Simulation summary

Calculations on BaFeO$_{6}$Rh (space group P312) with r2SCAN+U (remark: without LO-TO splitting) yield a highest Γ-point phonon frequency of 660 1/cm.